DD-RSH-CAM predicts that W substituting for Ca (W$_{\mathrm{Ca}}$) in fluorite calcium difluoride (remark: spin-orbit coupling matters here, and is left out; less sure for a partly filled d or f shell; the host's gap may be too wide) has an E(3+/2+) - E$_{VBM}$ of 5.79 eV, an E$_{CBM}$ - E(3+/2+) of 7.55 eV, an E(2+/+) - E$_{VBM}$ of 8.36 eV, an E$_{CBM}$ - E(2+/+) of 4.99 eV, an E(+/0) - E$_{VBM}$ of 10.90 eV and an E$_{CBM}$ - E(+/0) of 2.44 eV. r²SCAN predicts that an In atom (neighbours O at 2.10, 2.11, 2.12, 2.13 and 2.16 Å; H at 2.09 Å; nearest metal Zn at 3.10 Å; 2.09 Å from the defect) at interstitial H (charge 0; as H on metal; nearest metals Zn at 1.7 Å, In at 2.1 Å, Zn at 2.4 Å, Zn at 2.9 Å and In at 3.0 Å) in non-crystalline In-Zn oxide of metal composition In:Zn = 1:1 (remark: a learned potential made the glass; the structure isn't a minimum in HSE06; this form is never the stable one in HSE06) has a s-channel spin population in the atom's projector augmented-wave sphere of -0.007 electrons, a p-orbital spin population in the atom's PAW sphere of 0.000 electrons and a local d spin magnetization in the PAW sphere of 0.015 electrons.